Co7Al in Fm-3m, +1.5% biaxial strain in the (001) plane / r2SCAN / density of states within about 0.2 eV of the Fermi level 0.628 states/eV per atom / spin polarisation near the Fermi level -56.63 % / largest spin moment on one atom 1.902 μB
tetragonal Nb5Se4 in I4/m, applied [001]–[100] shear of +1.5% / GFN1-xTB (tight binding) / density of states within about 0.2 eV of the Fermi level 1.263 states/eV per atom / energy relative to the unstrained cell 0.537 meV/atom / shear stress 0.552 GPa
trigonal BiIn5Ag2Ni2 in P3m1 / optB88-vdW / density of states within about 0.2 eV of the Fermi level 0.483 states/eV per atom
tetragonal Zn2IrY3 in P4/mmm / PBEsol+SOC / density of states within about 0.2 eV of the Fermi level 0.731 states/eV per atom
orthorhombic Co4HfSc3 in Pmmm / BEEF-vdW / density of states within about 0.2 eV of the Fermi level 0.426 states/eV per atom / spin polarisation near the Fermi level 47.35 % / largest spin moment on one atom 0.623 μB
hexagonal Cu2Y2Te in P-6m2 / LDA / density of states within about 0.2 eV of the Fermi level 0.619 states/eV per atom
hexagonal In3Cu2Ti3 in P-62m, biaxial ε_∥ = +1.6%, (0001) plane / LDA / density of states within about 0.2 eV of the Fermi level 0.849 states/eV per atom / largest spin moment on one atom 0.000 μB
MoPt2-type Ni2V, biaxial ε_∥ = +3.6%, (001) plane / HISS / density of states within about 0.2 eV of the Fermi level 0.578 states/eV per atom / mean Fermi velocity 5.230 10⁵ m/s / energy relative to the unstrained cell 35.90 meV/atom / mean in-plane stress, positive in tension 14.01 GPa